According to transition-state theory on rev-vdW-DF2, a single Al adatom on bare RuAl(110) (remark: the same calculation in r2SCAN+rVV10 missed its lab check on barriers) has a Γ_hop per path in the second easiest direction at 25 °C of 0.00041 s⁻¹, a Γ_hop per path in the second easiest direction at 100 °C of 0.77 s⁻¹, a Γ_hop per path in the second easiest direction at 250 °C of 4200 s⁻¹ and a Γ_hop per path in the second easiest direction at 400 °C of 490000 s⁻¹.

According to transition-state theory on rev-vdW-DF2 with r2SCAN+rVV10's prefactor, an isolated Ru atom on pristine Pnma-NiSi(010) (b < a, c) (remark: the same calculation in r2SCAN+rVV10 missed its lab check on barriers; probably depends on the cell's size; the thin slab distorts; the surface is metastable, as it has a lower form) has a Γ_hop per path in the second easiest direction at 25 °C of 1.6e-44 s⁻¹, a Γ_hop per path in the second easiest direction at 100 °C of 4.1e-33 s⁻¹, a Γ_hop per path in the second easiest direction at 250 °C of 4.3e-20 s⁻¹ and a Γ_hop per path in the second easiest direction at 400 °C of 7.1e-13 s⁻¹.

At the transition-state theory on r2SCAN+rVV10 level, a single Cl adatom on bare AlN(10-10) (remark: this method missed its lab check on barriers) shows a Γ_hop per path in the second easiest direction at 25 °C of 2.3e-17 s⁻¹, a Γ_hop per path in the second easiest direction at 100 °C of 1.8e-11 s⁻¹, a Γ_hop per path in the second easiest direction at 250 °C of 9.8e-05 s⁻¹ and a Γ_hop per path in the second easiest direction at 400 °C of 0.53 s⁻¹.

At the transition-state theory on rev-vdW-DF2 with r2SCAN+rVV10's prefactor level, a single Si adatom on bare Si(100), with buckled dimers (p(2×2)) (remark: the same calculation in r2SCAN+rVV10 missed its lab check on barriers; the search for paths was incomplete; probably depends on the cell's size) shows a Γ_hop per path in the second easiest direction at 25 °C of 6.4e-06 s⁻¹, a Γ_hop per path in the second easiest direction at 100 °C of 0.033 s⁻¹, a Γ_hop per path in the second easiest direction at 250 °C of 560 s⁻¹ and a Γ_hop per path in the second easiest direction at 400 °C of 120000 s⁻¹.

At the transition-state theory on PBEsol level, an Rh monomer on Rh(110) (remark: the same calculation in r2SCAN+rVV10 missed its lab check on barriers; functionals disagree on its spin) shows a Γ_hop per path in the second easiest direction at 25 °C of 2.2e-16 s⁻¹, a Γ_hop per path in the second easiest direction at 100 °C of 8.6e-11 s⁻¹, a Γ_hop per path in the second easiest direction at 250 °C of 0.00021 s⁻¹ and a Γ_hop per path in the second easiest direction at 400 °C of 0.71 s⁻¹.

According to transition-state theory on PBEsol with r2SCAN+rVV10's prefactor, a single Ru adatom on Ag(110) (remark: the same calculation in r2SCAN+rVV10 missed its lab check on barriers; the adatom is metastable, as it's lower once it enters or rearranges the surface) has a Γ_hop per path in the second easiest direction at 25 °C of 8.6e-21 s⁻¹, a Γ_hop per path in the second easiest direction at 100 °C of 3.2e-14 s⁻¹, a Γ_hop per path in the second easiest direction at 250 °C of 9.7e-07 s⁻¹ and a Γ_hop per path in the second easiest direction at 400 °C of 0.014 s⁻¹.

At the transition-state theory on r2SCAN+rVV10 level, a lone Cu adatom on Cu(110) strained biaxially by +3% (remark: not checked against measurements) shows a Γ_hop per path in the second easiest direction at 25 °C of 5.2e-10 s⁻¹, a Γ_hop per path in the second easiest direction at 100 °C of 1.2e-05 s⁻¹, a Γ_hop per path in the second easiest direction at 250 °C of 1.2 s⁻¹ and a Γ_hop per path in the second easiest direction at 400 °C of 680 s⁻¹.

According to transition-state theory on PBEsol with r2SCAN+rVV10's prefactor, an isolated Cu atom on 2×1-reconstructed Ge(100) with each dimer atom capped by one H (remark: the same calculation in r2SCAN+rVV10 missed its lab check on barriers; a lower route may have been missed; a lower site may have been missed; the adatom is metastable, as it's lower once it enters or rearranges the surface) has a Γ_hop per path in the second easiest direction at 25 °C of 1600 s⁻¹, a Γ_hop per path in the second easiest direction at 100 °C of 110000 s⁻¹, a Γ_hop per path in the second easiest direction at 250 °C of 1.3e+07 s⁻¹ and a Γ_hop per path in the second easiest direction at 400 °C of 1.8e+08 s⁻¹.

According to transition-state theory on PBEsol with r2SCAN+rVV10's prefactor, a single Zn adatom on bare monoclinic ZrO2(-111) (remark: the same calculation in r2SCAN+rVV10 missed its lab check on barriers; the prefactor is assumed, and may be tenfold off) has a Γ_hop per path in the second easiest direction at 25 °C of 1.3e+09 s⁻¹, a Γ_hop per path in the second easiest direction at 100 °C of 9.1e+09 s⁻¹, a Γ_hop per path in the second easiest direction at 250 °C of 8.1e+10 s⁻¹ and a Γ_hop per path in the second easiest direction at 400 °C of 2.7e+11 s⁻¹.

According to transition-state theory on RPBE with r2SCAN+rVV10's prefactor, a single Ir adatom on W(100) (remark: the same calculation in r2SCAN+rVV10 missed its lab check on barriers) has a Γ_hop per path in the second easiest direction at 25 °C of 7.3e-09 s⁻¹, a Γ_hop per path in the second easiest direction at 100 °C of 9.2e-05 s⁻¹, a Γ_hop per path in the second easiest direction at 250 °C of 4.3 s⁻¹ and a Γ_hop per path in the second easiest direction at 400 °C of 1700 s⁻¹.

At the transition-state theory on r2SCAN+rVV10 level, an isolated Cu adatom on the bare InP(110) surface (remark: this method missed its lab check on barriers) shows a Γ_hop per path in the second easiest direction at 25 °C of 0.00022 s⁻¹, a Γ_hop per path in the second easiest direction at 100 °C of 0.35 s⁻¹, a Γ_hop per path in the second easiest direction at 250 °C of 1500 s⁻¹ and a Γ_hop per path in the second easiest direction at 400 °C of 160000 s⁻¹.

At the transition-state theory on PBEsol with r2SCAN+rVV10's prefactor level, a single Ir adatom on Ir(110)-(1×2), with missing rows (remark: the same calculation in r2SCAN+rVV10 missed its lab check on barriers) shows a Γ_hop per path in the second easiest direction at 25 °C of 1e-15 s⁻¹, a Γ_hop per path in the second easiest direction at 100 °C of 2.9e-10 s⁻¹, a Γ_hop per path in the second easiest direction at 250 °C of 0.00049 s⁻¹ and a Γ_hop per path in the second easiest direction at 400 °C of 1.4 s⁻¹.

According to transition-state theory on r2SCAN+rVV10 with PBEsol's prefactor, an isolated Co adatom on Mo(100) (remark: this method missed its lab check on barriers; functionals disagree on its spin; the slab's magnetism may be an artefact) has a Γ_hop per path in the second easiest direction at 25 °C of 7e-06 s⁻¹, a Γ_hop per path in the second easiest direction at 100 °C of 0.026 s⁻¹, a Γ_hop per path in the second easiest direction at 250 °C of 310 s⁻¹ and a Γ_hop per path in the second easiest direction at 400 °C of 56000 s⁻¹.

According to transition-state theory on HSE06//r2SCAN+rVV10 with r2SCAN+rVV10's prefactor, a single Co adatom on bare α-quartz SiO2(0001), closed by siloxane bridges (remark: the same calculation in r2SCAN+rVV10 missed its lab check on barriers) has a Γ_hop per path in the second easiest direction at 25 °C of 1e+11 s⁻¹.

At the transition-state theory on PBEsol with r2SCAN+rVV10's prefactor level, an isolated Co adatom on the bare GaAs(110) surface (remark: the same calculation in r2SCAN+rVV10 missed its lab check on barriers; it lies within the top layers, so is no ordinary adatom; assumes that the spin changes freely along the path) shows a Γ_hop per path in the second easiest direction at 25 °C of 2.5e-22 s⁻¹, a Γ_hop per path in the second easiest direction at 100 °C of 1.9e-15 s⁻¹, a Γ_hop per path in the second easiest direction at 250 °C of 1.3e-07 s⁻¹ and a Γ_hop per path in the second easiest direction at 400 °C of 0.0029 s⁻¹.

According to transition-state theory on r2SCAN+rVV10, an isolated Zn adatom on the bare GaN(10-10) surface (remark: this method missed its lab check on barriers) has a Γ_hop per path in the second easiest direction at 25 °C of 0.0099 s⁻¹, a Γ_hop per path in the second easiest direction at 100 °C of 13 s⁻¹, a Γ_hop per path in the second easiest direction at 250 °C of 47000 s⁻¹ and a Γ_hop per path in the second easiest direction at 400 °C of 4.5e+06 s⁻¹.

According to transition-state theory on rev-vdW-DF2 with r2SCAN+rVV10's prefactor, an isolated Rh adatom on the bare InAs(110) surface (remark: the same calculation in r2SCAN+rVV10 missed its lab check on barriers; the adatom is metastable, as it's lower once it enters or rearranges the surface; it lies within the top layers, so is no ordinary adatom) has a Γ_hop per path in the second easiest direction at 25 °C of 1.4e-14 s⁻¹, a Γ_hop per path in the second easiest direction at 100 °C of 2.4e-09 s⁻¹, a Γ_hop per path in the second easiest direction at 250 °C of 0.0023 s⁻¹ and a Γ_hop per path in the second easiest direction at 400 °C of 4.6 s⁻¹.

According to transition-state theory on rev-vdW-DF2, a lone Ir adatom on the bare (001) facet of tetragonal W2N (isotypic with β-Mo2N) (remark: the same calculation in r2SCAN+rVV10 missed its lab check on barriers; the adatom is metastable, as it's lower once it enters or rearranges the surface; the surface is metastable, as it has a lower form) has a Γ_hop per path in the second easiest direction at 25 °C of 3.1e-15 s⁻¹, a Γ_hop per path in the second easiest direction at 100 °C of 6.4e-10 s⁻¹, a Γ_hop per path in the second easiest direction at 250 °C of 0.00074 s⁻¹ and a Γ_hop per path in the second easiest direction at 400 °C of 1.7 s⁻¹.

At the transition-state theory on RPBE with rev-vdW-DF2's prefactor level, a lone chlorine adatom on otherwise adsorbate-free β-Mo2N(001) (remark: the same calculation in r2SCAN+rVV10 missed its lab check on barriers; only a scale, as the barrier is under 3 kT) shows a Γ_hop per path in the second easiest direction at 400 °C of 1.6e+11 s⁻¹.

According to transition-state theory on RPBE with PBEsol's prefactor, a single Ti adatom on two layers of pseudomorphic Ti on Ta(110) (remark: not checked against measurements; the added element's arrangement is assumed) has a Γ_hop per path in the second easiest direction at 25 °C of 8.3e+08 s⁻¹, a Γ_hop per path in the second easiest direction at 100 °C of 3.5e+09 s⁻¹, a Γ_hop per path in the second easiest direction at 250 °C of 1.8e+10 s⁻¹ and a Γ_hop per path in the second easiest direction at 400 °C of 4.5e+10 s⁻¹.

According to transition-state theory on PBEsol with r2SCAN+rVV10's prefactor, a single Cu adatom on bare wurtzite ZnO(10-10) (remark: the same calculation in r2SCAN+rVV10 missed its lab check on barriers) has a Γ_hop per path in the second easiest direction at 25 °C of 0.0028 s⁻¹, a Γ_hop per path in the second easiest direction at 100 °C of 3.2 s⁻¹, a Γ_hop per path in the second easiest direction at 250 °C of 9700 s⁻¹ and a Γ_hop per path in the second easiest direction at 400 °C of 830000 s⁻¹.

At the transition-state theory on r2SCAN+rVV10 with PBEsol's prefactor level, an Ru monomer on Ru(10-10) (remark: this method missed its lab check on barriers; functionals disagree on its spin; the slab's magnetism may be an artefact) shows a Γ_hop per path in the second easiest direction at 25 °C of 5.1e-11 s⁻¹, a Γ_hop per path in the second easiest direction at 100 °C of 1.7e-06 s⁻¹, a Γ_hop per path in the second easiest direction at 250 °C of 0.25 s⁻¹ and a Γ_hop per path in the second easiest direction at 400 °C of 190 s⁻¹.